DFT results

When Sr3SnSe4 [Fmm2] is calculated with DD-RSH-CAM with spin-orbit coupling, the calculated energy gap is 1.91 eV.
When orthorhombic CoMnB [Amm2, no. 38] is calculated with r²SCAN, the heat of formation is -0.28 eV atom⁻¹.
When hexagonal CoBO3 [P6_3/m, no. 176] is calculated with r²SCAN+U, the heat of formation is -1.80 eV atom⁻¹.
We ran r²SCAN+rVV10 on monoclinic hafnium carbodiimide [P2/m, no. 10] and found that its calculated energy gap is 1.60 eV.
When monoclinic MnCoY2O6 [P2_1/c, no. 14] is calculated with r²SCAN+U+rVV10, the D_calc is 5.91 g/cm³ and the decomposition energy (negative if stable) is -39 meV per atom.
We ran r²SCAN+U on triclinic Ni2F5 [P-1, no. 2] and found that its highest magnetic moment on any atom is 1.73 μ_B, its magnetization is 0.12 T and its magnetic energy difference ΔE = E_other − EFM (lowest-energy other order) is -9 meV per magnetic atom.
We ran r²SCAN+U on NaSrCrF6 [P21/c] and found that its heat of formation is -3.48 eV atom⁻¹.
When YbVO4 [Cmcm] is calculated with r²SCAN, the heat of formation is -3.00 eV atom⁻¹.